UPdNaS$_3$ in Cmcm by r2SCAN => electric field gradient V$_{zz}$ at Na 0.34 ×10²¹ V/m², (V$_{xx}$ − V$_{yy}$)/V$_{zz}$ at the Na site 0.51, Na quadrupolar coupling magnitude 0.859 MHz, highest nuclear quadrupole resonance frequency of sodium 0.448 MHz
In$_7$Mg$_2$ in P$\bar{3}$1m by r2SCAN => electric field gradient V$_{zz}$ at Mg -0.57 ×10²¹ V/m², (V$_{xx}$ − V$_{yy}$)/V$_{zz}$ at the Mg site 0.00, Mg quadrupolar coupling magnitude 2.73 MHz, highest nuclear quadrupole resonance frequency of magnesium 0.820 MHz
IrNiBaAs$_2$ in I$\bar{4}$m2 by r2SCAN => electric field gradient V$_{zz}$ at Ba -7.69 ×10²¹ V/m², (V$_{xx}$ − V$_{yy}$)/V$_{zz}$ at the Ba site 0.00, Ba quadrupolar coupling magnitude 43.9 MHz, highest nuclear quadrupole resonance frequency of barium 21.9 MHz, electric field gradient V$_{zz}$ at Ni -2.61 ×10²¹ V/m², (V$_{xx}$ − V$_{yy}$)/V$_{zz}$ at the Ni site 0.00
CaNiFeO$_9$P$_2$ in Pnma by r²SCAN+U => electric field gradient V$_{zz}$ at Ca -2.55 ×10²¹ V/m², (V$_{xx}$ − V$_{yy}$)/V$_{zz}$ at the Ca site 0.72, Ca quadrupolar coupling magnitude 2.51 MHz, highest nuclear quadrupole resonance frequency of calcium 0.509 MHz, electric field gradient V$_{zz}$ at Ni -3.85 ×10²¹ V/m², (V$_{xx}$ − V$_{yy}$)/V$_{zz}$ at the Ni site 0.37
Ta$_6$ThCl$_{18}$ in R$\bar{3}$ by r²SCAN+rVV10 => electric field gradient V$_{zz}$ at Th -4.93 ×10²¹ V/m², (V$_{xx}$ − V$_{yy}$)/V$_{zz}$ at the Th site 0.00, Th quadrupolar coupling magnitude 370 MHz, highest nuclear quadrupole resonance frequency of thorium 111 MHz, electric field gradient V$_{zz}$ at Ta -5.44 ×10²¹ V/m², (V$_{xx}$ − V$_{yy}$)/V$_{zz}$ at the Ta site 0.03
Zn$_2$Au$_2$Sc in P2$_1$/m by r2SCAN => electric field gradient V$_{zz}$ at Sc -1.04 ×10²¹ V/m², (V$_{xx}$ − V$_{yy}$)/V$_{zz}$ at the Sc site 0.75, Sc quadrupolar coupling magnitude 5.54 MHz, highest nuclear quadrupole resonance frequency of scandium 1.12 MHz
Cu$_3$BaLi$_4$F$_{12}$ in Im$\bar{3}$ by r²SCAN+U => electric field gradient V$_{zz}$ at Li 0.099 ×10²¹ V/m², (V$_{xx}$ − V$_{yy}$)/V$_{zz}$ at the Li site 0.00, Li quadrupolar coupling magnitude 0.096 MHz, highest nuclear quadrupole resonance frequency of lithium 0.048 MHz, electric field gradient V$_{zz}$ at Ba 0.00 ×10²¹ V/m², electric field gradient V$_{zz}$ at Cu -16.4 ×10²¹ V/m²
NbKCsSeS$_2$ in P$\bar{1}$ by r²SCAN+rVV10 => electric field gradient V$_{zz}$ at Se 3.89 ×10²¹ V/m², (V$_{xx}$ − V$_{yy}$)/V$_{zz}$ at the Se site 0.46
GaPt$_5$Ti in P4/mmm by r2SCAN => electric field gradient V$_{zz}$ at Ti -1.15 ×10²¹ V/m², (V$_{xx}$ − V$_{yy}$)/V$_{zz}$ at the Ti site 0.00, Ti quadrupolar coupling magnitude 6.88 MHz, highest nuclear quadrupole resonance frequency of titanium 1.48 MHz, electric field gradient V$_{zz}$ at Ga 0.06 ×10²¹ V/m², (V$_{xx}$ − V$_{yy}$)/V$_{zz}$ at the Ga site 0.00
Sn$_6$YLa in P4/mmm by r2SCAN => electric field gradient V$_{zz}$ at La 1.92 ×10²¹ V/m², (V$_{xx}$ − V$_{yy}$)/V$_{zz}$ at the La site 0.00, La quadrupolar coupling magnitude 9.57 MHz, highest nuclear quadrupole resonance frequency of lanthanum 2.05 MHz, electric field gradient V$_{zz}$ at Y -1.18 ×10²¹ V/m², (V$_{xx}$ − V$_{yy}$)/V$_{zz}$ at the Y site 0.00
FeCeBa$_2$O$_6$ in Fm$\bar{3}$m by r²SCAN+U => electric field gradient V$_{zz}$ at Ba 0.00 ×10²¹ V/m², electric field gradient V$_{zz}$ at Ce 0.00 ×10²¹ V/m², electric field gradient V$_{zz}$ at Fe 0.00 ×10²¹ V/m², electric field gradient V$_{zz}$ at O 6.00 ×10²¹ V/m², (V$_{xx}$ − V$_{yy}$)/V$_{zz}$ at the O site 0.00, O quadrupolar coupling magnitude 3.71 MHz
RuAg$_6$F$_{12}$ in R$\bar{3}$ by r2SCAN => electric field gradient V$_{zz}$ at Ag 3.38 ×10²¹ V/m², (V$_{xx}$ − V$_{yy}$)/V$_{zz}$ at the Ag site 0.67, electric field gradient V$_{zz}$ at Ru 5.83 ×10²¹ V/m², (V$_{xx}$ − V$_{yy}$)/V$_{zz}$ at the Ru site 0.00, Ru quadrupolar coupling magnitude 64.8 MHz, highest nuclear quadrupole resonance frequency of ruthenium 19.4 MHz
La$_2$Sr$_2$O$_5$ in Cmce by r2SCAN => electric field gradient V$_{zz}$ at Sr -11.1 ×10²¹ V/m², (V$_{xx}$ − V$_{yy}$)/V$_{zz}$ at the Sr site 0.90, Sr quadrupolar coupling magnitude 82.2 MHz, highest nuclear quadrupole resonance frequency of strontium 12.8 MHz, electric field gradient V$_{zz}$ at La -4.52 ×10²¹ V/m², (V$_{xx}$ − V$_{yy}$)/V$_{zz}$ at the La site 0.02
Tc6PdPt in P-6m2 by r2SCAN => electric field gradient V$_{zz}$ at Pd -1.43 ×10²¹ V/m², (V$_{xx}$ − V$_{yy}$)/V$_{zz}$ at the Pd site 0.00, Pd quadrupolar coupling magnitude 22.8 MHz, highest nuclear quadrupole resonance frequency of palladium 6.83 MHz
Hf5Mn4Pd in P4/mmm by r2SCAN => electric field gradient V$_{zz}$ at Pd -7.33 ×10²¹ V/m², (V$_{xx}$ − V$_{yy}$)/V$_{zz}$ at the Pd site 0.00, Pd quadrupolar coupling magnitude 117 MHz, highest nuclear quadrupole resonance frequency of palladium 35.1 MHz
RhCrTaTi in P4mm by r2SCAN => electric field gradient V$_{zz}$ at Rh -6.40 ×10²¹ V/m², (V$_{xx}$ − V$_{yy}$)/V$_{zz}$ at the Rh site 0.00